Simulation summary

crystal  symmetry  system  theory  result
MoOsSe2Te2  P2/m  -  GGA-PBE  enthalpy of formation -0.07 eV atom⁻¹
ZnSiO3  Cm  -2% uniaxial strain along [001]  GGA-PBEsol  electron band mass 0.31 m_0